Computed values

TiAl (P4/mmm), Br bound to the Al vacancy, Br coordination: 8 Ti + 4 Al by DFT (r2SCAN) (remark: run without spin, though r2SCAN would give the crystal moments) -> QTAIM atomic charge q(Br) -1.04 e, V_Bader(Br) 22.6 Å3
the gas-phase dissociative ionization e⁻ + RhCp(CO)(thf) → RhCp(thf)⁺ + CO + 2 e⁻, thf: tetrahydrofuran by ωB97M-V//ωB97X-D3(BJ) (remark: not checked against measurements) -> reaction threshold energy from thermochemistry at 0 K 7.48 eV
Pd at the Mo(110)/β-Si3N4(0001) coincidence interface, one solute per 1.05 nm² of interface, lattice-matched at 15:2 surface cells with a 19.5° twist, mismatch strain of 3.6% and 1.5% taken up by Si3N4 by RPBE (remark: the same calculation in r2SCAN missed its lab check; an idealized interface, with no sites tried inside the Si3N4; the fracture surfaces are metastable; the parted face has a broken bond, near which the guest sits; includes a transfer of charge that parted faces wouldn't have) -> Rice-Wang embrittlement energy per solute atom, signed negative for embrittlers and positive for cohesion enhancers, solute ending up on the Si3N4 fracture surface 0.37 eV
amorphous In-Ga-Zn oxide (In:Ga:Zn = 10:1:1), O atom (bonded to 4 In at 2.11 to 2.27 Å) (the higher in coupling of 2 such), defect-free, quenched sample 5 by LAK on r2SCAN geometries (remark: such values missed their lab check; a learned potential made the glass; the sign means little, as η is near 1) -> C_Q(¹⁷O) 2.88 MHz
adsorbate-free Ir(111), C atom (in CO; bonded to O, and to Ir of the surface) of reacted Co(CO)3(NO) (split into C2CoNO3 (on Ir) and CO (on Ir)), adsorbed at an areal density of 0.98/nm² by r2SCAN+rVV10 (remark: other products may be lower) -> C–O bond length 1.15 angstrom, carbon–iridium bond distance to the surface 1.84 angstrom, z − z(top heavy atom of the adsorbate-free surface) 2.0 angstrom
hydroxylated monoclinic HfO2 (-111) with terminal and bridging OH densities of 2.3 and 2.3 nm⁻² respectively, reaction O-H* + SiH4 → O-SiH3* + H2 (first ligand exchange), simulation box cross-sectional area: 1.31 nm2 by r2SCAN+rVV10 (remark: not checked against measurements) -> adsorption energy prior to reaction (negative values indicate binding) -0.50 eV, overall reaction energy ΔE (isolated reactants → isolated products) -1.09 eV, energy of reaction ΔEr at the most favourable site studied (reactants and products both separated) -1.22 eV, ΔE_rxn from separated reactants to products still adsorbed on the surface -1.18 eV, desorption energy of the gas-phase product 0.09 eV
InP, Ru_In center, spin-polarized, total moment 0 μB at charge state +1 and 1 μB at charge state 0 by HISS + one-dimensional multiphonon theory with HSE06 coupling (remark: other routes probably dominate; such values missed their lab check badly, and real capture can be far faster) -> σp (direct multiphonon, 300 K, q = 0) 3.2e-20 cm²
C2H5 adlayer on Al-terminated D0_23 ZrAl3(110), slab area 1.47 × 10⁻¹⁴ cm² per cell by rev-vdW-DF2 (remark: the surface itself rearranges; may be far too high, as forms that rebuild the surface were set aside) -> work function of the adsorbate-covered surface at 7.5 per nm² 4.32 eV, adsorbate Bader charge, averaged over the adlayer, at 7.5 adsorbates/nm² -0.70 e
zinc-blende SiGe (F-43m), Ag on Si's site, an ordered alloy, charge +1, spin 1, about Cs symmetry, nucleus: Ge with 4 Si at 2.40 Å, 3.84 Å from the atom with the most spin, mean of 2 alike by r2SCAN on HSE06 geometries (remark: the isotropic part lacks core polarization) -> a_iso(⁷³Ge) -4.26 MHz, ⁷³Ge dipolar hyperfine constant T (A∥ = a_iso + 2T) -1.09 MHz
HfZrO4 (Pc), Rh_Hf center, net magnetization 1 μB (q = -2), 0 μB (q = -3), metastable geometry for q = -2 by r2SCAN + one-dimensional multiphonon theory with HSE06 coupling (remark: depends on where the coupling is taken; such values missed their lab check badly, and real capture can be far faster) -> σn(T = 300 K) for direct multiphonon capture of an electron at a defect of charge -2 1.1e-18 cm²
Si on Ga's site with added H near the interface of Si3N4 on the polar faces of Al0.25Ga0.75N, interface 1: metal-face Al0.25Ga0.75N(0001)/Si3N4, 3.2 Å into Al0.25Ga0.75N by hybrid DFT (HSE06) (remark: one site in one model; the passivant doesn't stay bonded at the defect; not checked against measurements) -> E_bind(H) (relative to the isolated atom, εF at the VBM of Al0.25Ga0.75N, positive if exothermic) 3.45 eV, E_bind(H) (isolated-atom reference, exothermic positive, EF at midgap of Al0.25Ga0.75N) 1.59 eV
amorphous 5:1:6 indium-gallium-zinc oxide, Zn atom (bonded to 4 O; 3.65 Å from the defect) at an O vacancy holding one H (charge +1; as H on metal; the missing O was bonded to 2 In and 2 Zn; nearest metals In at 1.8 Å, In at 2.1 Å, Zn at 2.4 Å, Zn at 2.7 Å and Zn at 2.9 Å) by DFT (r2SCAN) (remark: not checked against measurements; a learned potential made the glass; includes a lasting rearrangement of the glass; without the cell's charged background, about 0.2 eV higher per unit of positive charge; with the core hole its sign may differ) -> initial-state Zn 1s core-level binding energy shift relative to the Zn average in the defect-free film 0.23 eV, initial-state Zn 1s core-level binding energy shift relative to the same atom in the defect-free structure 0.14 eV
an O vacancy holding one H in amorphous In-Si-Zn oxide (In:Si:Zn = 3:1:2), mean over sites by HSE06 (relaxed in HSE06) (remark: a learned potential made the glass; not checked against measurements) -> lowest single-hop barrier from metal-bound H to hydroxyl, charge state +1 1.10 eV
beta-Ga2O3 (C2/m), Be_Ga–Li_i complex, charge 0, on the Ga site with 4 O at 1.84 to 1.87 Å, atom: Be with 3 O at 1.55 to 1.59 Å and 1 Li at 2.27 Å, part of the defect by PBEsol ΔSCF on r2SCAN geometries (remark: such values missed their lab check, which had only other elements) -> Be 1s BE shift referenced to the beryllium-on-gallium defect with charge -1 0.46 eV
amorphous 3:1:1 indium-gallium-zinc oxide, O atom (neighbours Ga at 1.82 Å (which has 4 O), In at 2.11 Å (6 O), In at 2.19 Å (5 O)), no defects, quench #7, broadening = 1 eV, energy calibrated to expt. ZnO peak by LAK with a full core hole on r2SCAN geometries (remark: such values missed their lab check; a learned potential made the glass) -> oxygen K-edge XAS onset (0.25 Mb cross-section threshold) 532.21 eV, centre of gravity of the oxygen K-edge X-ray absorption spectrum over 528–548 eV 538.37 eV, oxygen K-edge absorption peak energy (1st of 2 peaks) 534.1 eV, O K-edge absorption peak energy (2nd of 2 peaks) 544.9 eV
SiH3Cl(ads) → SiH2Cl(ads) + H(ads) on tetragonal WSi2(112) (Si termination, Si precoverage 9.6 nm⁻²), slab area 1.24 × 10⁻¹⁴ cm² per cell by RPBE//rev-vdW-DF2 (remark: the surface itself rearranges; the reactant is unbound in this method, so this means little) -> activation barrier relative to the adsorbed reactant 0.37 eV
polar orthorhombic (Pca21) HfO2 with N on 1.56% of the anion sites and H on 1.56% of the anion sites, relaxed lattice, Hf32O62NH simulation cell by DFT (PBEsol) (remark: not checked against measurements) -> mean high-frequency relative permittivity 5.21
amorphous-phase In2O3, In atom (bonded to 5 O at 2.06 to 2.36 Å), non-defective cell, melt-quench realization 6 by r2SCAN with semicore states (remark: such values missed their lab check, which had only other elements; a learned potential made the glass) -> nuclear quadrupole interaction constant C_Q(¹¹⁵In) -324 MHz
gaseous V(NtBu)Br3⁻, doublet, anion of: tribromo(tert-butylimido)vanadium by ωB97X-D3(BJ) -> E_ZPE 3.528 eV
bare Nb(110), ordered monolayer of the thiol C6H6S (R-SH → RS* + ½ H2, R = phenyl), 5.21 molecules per nm², 2 per cell by rev-vdW-DF2 (remark: this kind of calculation missed its lab check) -> height of the monolayer's topmost atom above that of the uncoated surface, excluding hydrogen atoms 6.2 angstrom
α-cristobalite SiO2(101) slab bearing 4.9 single silanols (≡Si-OH) per square nanometer of surface, band of the Ta-O stretch of OH bonded to Ta (mixed with the bend of OH bonded to Ta; the higher in wavenumber of 2 such; one mode per cell) at the reacting site before the step Ta-O-H* + HfCl4 → Ta-O-HfCl3* + HCl (earlier: TaCl5 binds at O-H and loses Cl as HCl, then H2O replaces the grafted group's Cl with OH, releasing HCl (four times)), computational cell 1.6 nm² in area by DFT (PBEsol) -> mean length of the bonds involved in the stretch 1.880 angstrom
V at the Σ11 (332)[1-10] symmetric tilt grain boundary in bcc Mo, one solute atom per 0.93 nm² by DFT (r2SCAN) (remark: this method missed its lab check) -> segregation energy at the preferred site with respect to the substitutional position in bulk Mo (negative = exothermic) 0.07 eV
Mo3Si (Pm-3n), B bound to the Mo vacancy, B with 2 Si and 6 Mo neighbors, incl. vacancy formation, μ_B from α-rhombohedral B, μ_Mo from pure Mo by PBEsol on rescaled r2SCAN geometries (remark: not checked against measurements) -> solution energy without ZPE correction 2.26 eV
elementary step CH3CH2I* + * → CH3CHI* + H* on Ni(111) by harmonic transition-state theory on RPBE//rev-vdW-DF2 (remark: the path may rise further; only an estimate, as no saddle converged; a reactant or product has no intact minimum; further bonds break past the saddle) -> log10 k_fwd (s⁻¹) at 200 °C 6.5, log10 k_fwd (s⁻¹) at 300 °C 7.4, log10 k_fwd (s⁻¹) at 400 °C 8.0, log10 of the reactive sticking probability at 300 °C -7.7